An Al-on-Ga substitution (site 1 of 3) in Ga$_4$AuIr$_3$Sr$_2$ [C222] (1 of 12 replaced) was studied in DFT (r2SCAN), where its density of states within about 0.4 eV of the Fermi level equals 0.451 states/eV per atom.

A neutral B vacancy in YFeB [P4/nmm] (24-atom cell, from the pure elements) was studied in MACE-MPA-0 (machine-learned potential), where its defect formation energy equals 2.04 eV.